DFT results

When a single B adatom on Pt(100) is calculated with r²SCAN+rVV10 (remark: the saddle lies beneath the surface), the d<sub>TS</sub>(ad–Pt), shortest, lowest-barrier hop is 1.95 Å, the elevation above the unadsorbed surface's outermost atom at the activated state of the easiest hop is -0.34 Å, the QTAIM (Bader) charge at the saddle point of the lowest-barrier hop is 1.14 e and the absolute value of the Hirshfeld-projected spin moment on the adatom, easiest-hop TS is 0.00 μ_B.